La2PdAl4Ge2 [I4/mmm] was studied in r2SCAN, where its E_f equals -0.73 eV per atom.

Within the Bethe-Salpeter equation (on r2SCAN's bands), Bi2InO7Ta [Imma, no. 74] is found to have an Eb^BSE (lowest singlet exciton) of 0.224 eV and an E(first non-dark singlet) − E(S1) of 224 meV.

LaPt2Si [Cmcm, no. 63] was studied in r2SCAN, where its mass per unit volume equals 11.59 g/cm³, its E_hull (compound itself excluded from the hull) equals -30 meV per atom, its cohesive energy of the solid equals 6.21 eV per atom and its total density of states (TDOS) at EF equals 0.57 per eV per atom.

Within r2SCAN+rVV10, Sc2AsTe [R-3m] is found to have a mass per unit volume of 5.36 g/cm³, an E_hull (compound itself excluded from the hull) of 38 meV per atom, a cohesive energy of the solid of 5.03 eV per atom and a total density of states (TDOS) at EF of 0.46 per eV per atom.

C2TiV [R-3m, no. 166] was studied in r2SCAN, where its intermediate principal plasma energy normalized to the largest equals 0.96, its flat-surface absorptance averaged over the solar spectrum equals 48 %, its visible light transmittance of a film 10 nm thick equals 23 %, its −ε′/ε″ (633 nm) equals 0.00, its R at 633 nm equals 44 % and its polarised reflectance contrast ΔR at 633 nm equals 2 points.

CaCu4P2 [P21/c] was studied in r2SCAN, where its bulk modulus B0 equals 97 GPa.

PdSb2Y2 [P-4m2, no. 115] was studied in r2SCAN, where its magnetic moment equals 0.00 μB/atom.

Hf3Si2 [P4/mbm] was studied in isotropic Eliashberg theory in PBEsol, where its superconducting transition temperature from isotropic Eliashberg theory equals 0.2 K.

Within r2SCAN, MgMnFe [Amm2] is found to have a shear modulus of 52 GPa and an E of 123 GPa.

Within r2SCAN, BiO4Pd2 [P-1, no. 2] is found to have a mass per unit volume of 8.93 g/cm³, an E_hull (compound itself excluded from the hull) of -17 meV per atom, a cohesive energy of the solid of 3.98 eV per atom and a total density of states (TDOS) at EF of 0.26 per eV per atom.

Within r2SCAN+rVV10, Cl2MgO8 [P21/c, no. 14] is found to have a splitting between the lowest and next conduction bands at the conduction band minimum of 1.30 eV, a minimum energy spacing between the highest and second-highest valence bands near the band edge of 0.00 eV, a minimum eigenvalue of the hole effective-mass tensor of 3.77 m_0, a mh* along the heaviest direction of 26.74 m_0, an absolute VBM offset between spin channels of 0.00 eV and a splitting between the top two valence bands at the VBM of 0.15 eV.

ScInF6 [R-3] was studied in r2SCAN, Reuss's bound at 300 K, where its r2SCAN-calculated K_Reuss at 300 K equals 8.6 GPa.

AgInTe4Zn2 [I-4, no. 82] (temperature: 600, bands: hse06, carriers: electrons, doping: 19) was studied in AMSET without the carriers' screening of phonons (r2SCAN's bands fitted to HSE06's, with spin-orbit coupling), where its Seebeck coefficient calculated with AMSET at 600 K and an electron concentration of 10¹⁹ cm⁻³ equals -148 μV K⁻¹, its peak n-type thermoelectric power factor S²σ at 600 K from AMSET equals 6.8 μW/(cm K²), its AMSET power factor at 600 K and optimal electron doping along the most favourable axis equals 7.8 μW/(cm K²), its n-type power factor anisotropy at 600 K (AMSET, best-axis peak over worst-axis value at the same doping) equals 1.5 and its maximum n-type thermoelectric figure of merit at 600 K for an assumed κL equals 0.29.

Within r2SCAN, PdSbZr [Pnma, no. 62] is found to have a root-mean-square Fermi speed ⟨v_F²⟩^(1/2) of 3.43 10⁵ m/s, a plasma frequency for light polarized along a of 2.87 eV, a Drude plasma frequency for E ∥ b of 2.01 eV and a c-axis plasma energy ħω_p of 2.52 eV.

AlCdSbSe [R3m, no. 160] (temperature: 600, bands: hse06, doping: 19) was studied in Boltzmann transport at a constant relaxation time (r2SCAN's bands fitted to HSE06's, with spin-orbit coupling), where its Seebeck coefficient at 600 K and an electron concentration of 10¹⁹ cm⁻³ in the constant relaxation time approximation equals -153 μV K⁻¹, its conductivity effective mass m*c for 10¹⁹ cm⁻³ n-type doping at 600 K equals 0.17 m_0, its n-type complexity factor Nv*K* at 600 K and n = 10¹⁹ cm⁻³ equals 0.8, its n-type PF_max (600 K, τ = 10 fs) equals 4.0 μW/(cm K²), its doping-optimised n-type power factor along the most favourable axis at 600 K for a 10 fs scattering time equals 5.1 μW/(cm K²) and its n-type power factor anisotropy at 600 K (best-axis peak over worst-axis value at the same doping) equals 1.4.

Experiment gives CuS2 (Pa-3) a superconducting temperature of 1.5 K (pyrite, single crystal, electrical resistivity). CuS2 [Pa-3, no. 205] was studied in anisotropic Eliashberg theory in r2SCAN, where its Tc (anisotropic Eliashberg, r2SCAN) equals 1.6 K.